Computed values

Within PET-MAD-S 1.6 (machine-learned potential), CsCdI₂Br in Pmmm (+1.2% uniaxial strain along [010]) is found to have a ΔE vs. the undeformed cell of 0.658 meV atom⁻¹ and a uniaxial stress σ (positive in tension) of 0.467 GPa.
GeSi2 in P3m1 (-0.8% biaxial strain in the (11-20) plane) was studied in Tersoff (force field), where its ΔE vs. the undeformed cell equals 1.642 meV atom⁻¹ and its direction-averaged in-plane stress σip (positive for tension) equals -1.592 GPa.
Within MACE-MPA-0 (machine-learned potential), Ti₂IrPtSi₄ in Pm (+2.25% shear strain between [010] and [100]) is found to have a ΔE vs. the undeformed cell of 0.845 meV atom⁻¹ and a shear stress σs of 0.858 GPa.
AlB₂ in P6/mmm (-1.5% biaxial strain in the (0001) plane) was studied in MACE-MPA-0 (machine-learned potential), where its ΔE vs. the undeformed cell equals 6.297 meV atom⁻¹ and its direction-averaged in-plane stress σip (positive for tension) equals -8.321 GPa.